tetragonal RhCu2In in No. 123, +2.4% uniaxial strain along [001], other dimensions held
functional: r2SCAN
remark: without LO-TO splitting
maximum zone-center phonon frequency (no LO-TO splitting): 218 cm^-1

rhombohedral LaPt2Ga in No. 166
functional: PBEsol
remark: without LO-TO splitting
maximum zone-center phonon frequency (no LO-TO splitting): 207 cm^-1

orthorhombic La2AlSi2 in No. 71
functional: PBEsol
remark: without LO-TO splitting
maximum zone-center phonon frequency (no LO-TO splitting): 319 cm^-1

orthorhombic InGaNBi in No. 31
functional: r2SCAN
remark: without LO-TO splitting
maximum zone-center phonon frequency (no LO-TO splitting): 537 cm^-1